Simulation summary

rMS-RPBEl run on Au2GaSb(110) (space group I-42d), 8.0 Å thick finished: density of states N(E) averaged over approximately EF ± 0.2 eV = 0.440 states/eV per atom
DFT-HSE06 run on KNa2LaCl6 (space group R3), Pb on the Na site (site 1 of 2), sublattice concentration 1/6 finished: calculated width of the largest electronic gap close to EF = 3.352 eV, calculated energy separation between the highest filled and lowest empty states = 1.771 eV, net magnetic moment of the simulation cell (spin only) = 1 μ_B, largest local spin magnetic moment μ_spin = 0.316 μ_B
DFT-HSE06 run on SnPtO4(110) (space group I41md), 9.3 Å thick finished: average nearest-neighbor distance ⟨dNN⟩ = 1.976 Å, slab thickness between the outermost nuclei = 8.984 Å, separation of the closest pair of atoms = 1.943 Å
DFT-PBEsol run on Nb2Ru (space group I4/mmm), (001) surface, 9.6 Å film finished: density of states N(E) averaged over approximately EF ± 0.2 eV = 1.509 states/eV per atom
HSEsol run on Y2HfN3 (space group P-3m1), neutral Y-on-Hf antisite, 24-site supercell finished: density of states N(E) averaged over approximately EF ± 0.4 eV = 0.129 states/eV per atom
r2SCAN+D3(BJ) run on TaSn2PtSe8 (space group Pm) finished: a = 8.842 Å, b-axis length = 3.705 Å, unit-cell edge length c = 9.113 Å
DFT-HSE06 run on Mg3BN3 (space group P63/mmc), Ru substituting for Mg (4-fold site), 1 in 18 (remark: doubtful: it includes the strain energy of another functional's geometry) finished: energy of substitution = 4.6 eV
r2SCAN+SOC run on Y8Ge3TeSe4 (space group R-3m), S on the Se site (site 1 of 2), sublattice concentration 1/8 finished: density of states N(E) averaged over approximately EF ± 0.4 eV = 0.245 states/eV per atom
r2SCAN+SOC run on Sn7Ge4Si (space group P3m1), neutral native Ge interstitial, 36-site supercell finished: density of states N(E) averaged over approximately EF ± 0.4 eV = 0.201 states/eV per atom
DFT-r2SCAN run on Hf2TiCu3Ga3 (space group Amm2) finished: volume per atom = 15 Å^3/atom
PBEsol+DMFT run on ZrMo2O8 (space group P-3m1), Cu substituting for Mo, 16.7% Cu finished: largest paramagnetic-state d-shell local moment at long times = 0.013 μ_B, largest equal-time local magnetic moment of any d shell = 0.640 μ_B
DFT-PBEsol run on V3Cr (space group P4/mmm) finished: frequency of the lowest Γ-point optical mode (negative values denote imaginary frequencies) = 152.4 cm^-1
r2SCAN+rVV10 run on MnPdO4 (space group C2/m) (remark: not the ground state) finished: volume per atom = 11 Å^3/atom
DFT-r2SCAN run on K2Ag2ZrTe4 (space group C222) finished: calculated E_gap = 1.6 eV
DFT-HSE06 run on In5PAs4(110) (space group I4/mmm), 11.2 Å thick (remark: doubtful) finished: density of states N(E) averaged over approximately EF ± 0.2 eV = 0.520 states/eV per atom
DFT-PBEsol run on Ta2CN (space group P-6m2), neutral B interstitial, 32-site supercell finished: density of states N(E) averaged over approximately EF ± 0.4 eV = 0.380 states/eV per atom
vdW-DF2 run on CoPt2Cu, film with its surfaces parallel to the (110) planes, ~8 Å thick, outermost Co replaced by Al finished: magnetization M = 0.3 μB per atom
PET-OMAD-S (machine-learned potential) run on La3In5 (space group Cmcm), Sn on the In site (site 3 of 3), sublattice concentration 1/20 finished: energy of substitution = -0.6 eV
DFT (LDA) run on TiSnPtS6 (space group R3), free-standing 2D crystal, thickness of 2 layers (remark: doubtful: the cells may differ in a second way, such as a distortion that only some of them made, so their differences needn't come from the stated change) finished: conduction band minimum below the vacuum level = 5.9 eV
DFT-HSE06 run on Sc4RhPt2Zn (space group R-3m) finished: calculated E_gap = 0.0 eV
rev-vdW-DF2 run on Sr2In4O7N (space group P1), distant dopant pair finished: net magnetic moment of the simulation cell (spin only) = 2 μ_B, largest local spin magnetic moment μ_spin = 0.518 μ_B
r2SCAN+D3(BJ)-ATM run on AgCuHgSiSe4 (space group I-4), In on the Hg site, sublattice concentration 1/4 finished: energy of substitution = -0.3 eV
r2SCANh run on CuAsF5 (space group C2/c), Cl on the F site (next to 1 As), sublattice concentration 1/20 (remark: not the ground state; doubtful) finished: calculated width of the largest electronic gap close to EF = 3.069 eV
DFT-PBEsol run on La2Cu3AuAs4 (space group P-4m2), neutral As-on-Cu antisite (4-fold site), 40-atom cell finished: density of states N(E) averaged over approximately EF ± 0.4 eV = 0.349 states/eV per atom